Calculated properties

Crystal  Space group  Case  Method  Remark  ²³Na isotropic hyperfine coupling constant [MHz]  Anisotropic ²³Na hyperfine constant b (A∥ = a + 2b) [MHz]
wurtzite zinc oxide  -  nearest-neighbor Na_Zn–Li_Zn pair, charge -1, spin 1/2, about C1 symmetry, nucleus: Na with 4 O at 2.15 to 2.28 Å, part of the defect, 2.28 Å from the atom with the most spin  DD-PBE0 on HSE06 geometries  the isotropic part lacks core polarization  -0.61  6.45
α-quartz silica  #154  nearest-neighbor Na_i–Hf_Si pair, charge 0, spin 1/2, about C1 symmetry, nucleus: Na with 6 O at 2.12 to 2.47 Å, part of the defect, 3.2 Å from the atom with the most spin  DD-PBE0 on HSE06 geometries  this charge is never the stable one; the isotropic part lacks core polarization  12.6  0.56